Simulation summary

Q: What does HSE06 with spin–orbit coupling give for monoclinic InAsTe$_3$ [P2$_1$/m]?
A: The undoped Seebeck coefficient α at 300 K (scattering rate ∝ DOS) is -198 μV/K, the undoped Seebeck coefficient α at 600 K (scattering rate ∝ DOS) is -123 μV/K and the undoped Seebeck coefficient α at 900 K (scattering rate ∝ DOS) is -91 μV/K.